Crystal  System  Functional  Remark  Result
surface reaction Al(CH3)3Br(ads) + MoO2Br(ads) → Al(CH3)2Br(ads) + MoO2(CH3)Br(ads) on Mo(111)  -  harmonic transition-state theory on r2SCAN+rVV10//rev-vdW-DF2  the same calculation in rev-vdW-DF2 missed its lab check on barriers; close to its periodic image, so may depend on the cell's size; only an estimate, as no saddle converged; further bonds break past the saddle  base-10 logarithm of the per-site forward rate constant in s⁻¹ at 200 °C and unit coverages 12.1; base-10 logarithm of the per-site forward rate constant in s⁻¹ at 300 °C and unit coverages 12.1; base-10 logarithm of the per-site forward rate constant in s⁻¹ at 400 °C and unit coverages 12.1; log₁₀(k_−1/s⁻¹), reverse step, per site with θ = 1 for each reacting adsorbate, T = 300 °C -1.6
the reaction Mo(N(CH3)2)3(NH)* → Mo(HN(CH3)2)(N(CH3)2)2N* on Mo/N-terminated β-Mo2N(001)  -  harmonic transition-state theory on rev-vdW-DF2  this method missed its lab check on barriers  log10 of the forward rate constant in s⁻¹ at 200 °C -1.3; log10 of the forward rate constant in s⁻¹ at 300 °C 1.2; log10 of the forward rate constant in s⁻¹ at 400 °C 2.9; log10 of the reverse rate constant in s⁻¹ at 300 °C 2.9
Al(N(CH3)2)2Cl* decomposition to Al(N(CH3)2)2* + Cl* on the Al termination of Al3Ta(110)  -  harmonic transition-state theory on r2SCAN+rVV10//rev-vdW-DF2  the same calculation in rev-vdW-DF2 missed its lab check on barriers  log10 of the forward rate constant in s⁻¹ at 200 °C 5.8; log10 of the forward rate constant in s⁻¹ at 300 °C 7.1; log10 of the forward rate constant in s⁻¹ at 400 °C 8.0; log₁₀(k_−1/s⁻¹), reverse step, per site with θ = 1 for each reacting adsorbate, T = 300 °C 12.4; log10 of the reactive sticking coefficient at 300 °C 0.0
reaction Ir(CH3NC(CH2)NCH3)* → Ir* + CH3NC(CH2)NCH3* on Si-terminated IrSi(011) (axes b < a < c)  -  harmonic transition-state theory on rev-vdW-DF2  this method missed its lab check on barriers  log10 of the forward rate constant in s⁻¹ at 200 °C 0.5; log10 of the forward rate constant in s⁻¹ at 300 °C 2.7; log10 of the forward rate constant in s⁻¹ at 400 °C 4.3; log₁₀(k_−1/s⁻¹), reverse step, per site with θ = 1 for each reacting adsorbate, T = 300 °C 9.1
splitting of surface-bound BCl into adsorbed boron and chlorine atoms on Rh(111)  -  harmonic transition-state theory on r2SCAN+rVV10//rev-vdW-DF2  the same calculation in rev-vdW-DF2 missed its lab check on barriers; the slab's lower magnetic state isn't used  log10 of the forward rate constant in s⁻¹ at 200 °C 2.2; log10 of the forward rate constant in s⁻¹ at 300 °C 4.0; log10 of the forward rate constant in s⁻¹ at 400 °C 5.2; log₁₀(k_−1/s⁻¹), reverse step, per site with θ = 1 for each reacting adsorbate, T = 300 °C 4.9
reaction Ru(acac)(CO)2* → Ru(acac)(CO)* + CO* on Ru(10-15)  acac: acetylacetonate  harmonic transition-state theory on r2SCAN+rVV10//rev-vdW-DF2  the same calculation in rev-vdW-DF2 missed its lab check on barriers; the barrier may be too low, as DFT didn't follow the whole path  log10 of the forward rate constant in s⁻¹ at 200 °C 9.4; log10 of the forward rate constant in s⁻¹ at 300 °C 9.7; log10 of the forward rate constant in s⁻¹ at 400 °C 9.9; log₁₀(k_−1/s⁻¹), reverse step, per site with θ = 1 for each reacting adsorbate, T = 300 °C 4.6
SiClI2* → SiI2* + Cl* on Co/Si-terminated CoSi2(110)  -  harmonic transition-state theory on optB88-vdW//rev-vdW-DF2  the same calculation in rev-vdW-DF2 missed its lab check on barriers  log10 of the forward rate constant in s⁻¹ at 200 °C 8.5; log10 of the forward rate constant in s⁻¹ at 300 °C 9.2; log10 of the forward rate constant in s⁻¹ at 400 °C 9.7
SiHF3* → SiHF2* + F* on Ir(111)  -  harmonic transition-state theory on rev-vdW-DF2  this method missed its lab check on barriers; it probably has a faster way to split  log10 of the forward rate constant in s⁻¹ at 200 °C 1.2; log10 of the forward rate constant in s⁻¹ at 300 °C 3.0; log10 of the forward rate constant in s⁻¹ at 400 °C 4.3; log₁₀(k_−1/s⁻¹), reverse step, per site with θ = 1 for each reacting adsorbate, T = 300 °C 9.1; log10 of the reactive sticking coefficient at 300 °C -10.5
the reaction cyclo[CH(SiCl2)CHCHCHCH]* → (Cp)* + SiCl2* on Si-terminated MnP-type RhSi(011) (axes b < a < c)  -  harmonic transition-state theory on rev-vdW-DF2  this method missed its lab check on barriers  log10 of the forward rate constant in s⁻¹ at 200 °C 3.7; log10 of the forward rate constant in s⁻¹ at 300 °C 5.5; log10 of the forward rate constant in s⁻¹ at 400 °C 6.8; log₁₀(k_−1/s⁻¹), reverse step, per site with θ = 1 for each reacting adsorbate, T = 300 °C 9.1
reaction Si2H6* + Br* → SiH3SiH2* + HBr* on Si-terminated C54-TiSi2(111) precovered with 8.8 Br per nm²  simulation cell of 1.36 nm² in the surface plane  harmonic transition-state theory on RPBE//rev-vdW-DF2  the surface itself rearranges; the layer has a lower arrangement that the search missed; the barrier may be too high, as the path starts above the reactants' lowest state; the layer rearranges into a lower form than its reference; the search may have missed a lower arrangement of the layer; may include a further rebuilding of the surface; the layer is metastable  base-10 logarithm of the per-site forward rate constant in s⁻¹ at 200 °C and unit coverages -14.9; base-10 logarithm of the per-site forward rate constant in s⁻¹ at 300 °C and unit coverages -10.4; base-10 logarithm of the per-site forward rate constant in s⁻¹ at 400 °C and unit coverages -7.2
reaction MoCp2* → Mo(Cp)* + (Cp)* on Si-terminated Mo3Si(110)  -  harmonic transition-state theory on r2SCAN+rVV10//rev-vdW-DF2  the same calculation in rev-vdW-DF2 missed its lab check on barriers  log10 of the forward rate constant in s⁻¹ at 200 °C 10.3; log10 of the forward rate constant in s⁻¹ at 300 °C 10.8; log10 of the forward rate constant in s⁻¹ at 400 °C 11.2; log₁₀(k_−1/s⁻¹), reverse step, per site with θ = 1 for each reacting adsorbate, T = 300 °C 0.7
the reaction Ru(acac)* + H* → Ru* + Hacac* on Ru/Si-terminated CsCl-type RuSi(110)  Hacac: acetylacetone (enol), acac: acetylacetonate  harmonic transition-state theory on r2SCAN+rVV10//rev-vdW-DF2  the same calculation in rev-vdW-DF2 missed its lab check on barriers; only an estimate, as no saddle converged  base-10 logarithm of the per-site forward rate constant in s⁻¹ at 200 °C and unit coverages -3.1; base-10 logarithm of the per-site forward rate constant in s⁻¹ at 300 °C and unit coverages -0.4; base-10 logarithm of the per-site forward rate constant in s⁻¹ at 400 °C and unit coverages 1.5; log₁₀(k_−1/s⁻¹), reverse step, per site with θ = 1 for each reacting adsorbate, T = 300 °C 9.8